First-principles data

According to HSE06, wurtzite Al<sub>0.75</sub>Sc<sub>0.25</sub>N co-doped with Ca (4.17% of cation sites) and Zr (4.17% of cation sites) (zero pressure, one Al<sub>32</sub>Sc<sub>12</sub>Zr<sub>2</sub>Ca<sub>2</sub>N<sub>48</sub> SQS) has a stiffened longitudinal acoustic velocity along c of 8.85 km s⁻¹.
According to r²SCAN, wurtzite GaN doped with Sc (33.3% of all cation sites), with the dopants restricted to alternating c-planes (relaxed lattice, Ga<sub>32</sub>Sc<sub>16</sub>N<sub>48</sub> simulation cell) (remark: not checked against measurements) has a stiffened longitudinal acoustic velocity along c of 7.37 km s⁻¹.